DFT results

When the gas-phase dissociative ionization e⁻ + Ge(dmamp)2 → Ge(dmamp) + dmamp⁺ (rearranged) + 2 e⁻ (dmamp: 1-dimethylamino-2-methyl-2-propoxo) is calculated with r²SCAN-D4//ωB97X-D3(BJ) (remark: not checked against measurements), the Eth (thermochemical, 0 K) is 8.77 eV.
We ran PBEsol ΔSCF on r²SCAN+rVV10 geometries on a surface Co atom (bonded to 7 Si, and to In of the adsorbate; 0.5 Å below the adsorbate-free surface's top heavy atom) beside intact adsorbed InCl3 on clean CoSi2(111) surface with Si–Co–Si trilayer termination (coverage 0.91 per nm²) (remark: its lab check passed, but had no case like this; its calibration, in a metal, may not carry over; at best metastable, as a reacted form is lower) and found that its Fermi-referenced Co 2p3/2 XPS binding energy calibrated to a single measured peak is 778.58 eV.